{"compound": "hydroxylated monoclinic ZrO2(-111), with 4.5 bridging OH per nm²", "system": "surface Zr atom (bonded to 6 O, and to F of the adsorbate; 1.6 Å below the adsorbate-free surface's top heavy atom) beside intact adsorbed octafluorocyclobutane, coverage 0.75 per nm²", "method": "HSE06 ΔSCF on r2SCAN+rVV10 geometries", "remark": "its lab check passed, but had no case like this; its calibration, in a metal, may not carry over; less sure for a transition metal in a compound", "binding energy Eb of the zirconium 3d5/2 level with respect to the vacuum level of the surface without adsorbates (calibrated to one measured line) [eV]": 185.90}